Computed values

Crystal & Case & Functional & Remark & Result \\
\hline
gas-phase ion-pair formation e⁻ + BCl3(thf) → BCl2(thf)⁺ + Cl⁻ + e⁻ & thf: tetrahydrofuran & r2SCAN-D4//ωB97X-D3(BJ) & not checked against measurements & thermochemical threshold energy at 0 K 6.23 eV \\
low-density a-InGaZnO$_{4}$ (ρ = 4.75 g/cm³) & Zn atom (neighbours O at 1.89, 1.92, 2.00 and 2.05 Å; nearest metal Ga at 2.99 Å), no defects, quench #5 & r2SCAN & not checked against measurements; a learned potential made the glass & initial-state Zn 1s binding-energy shift (relative to its element's mean in the defect-free film) -0.28 eV \\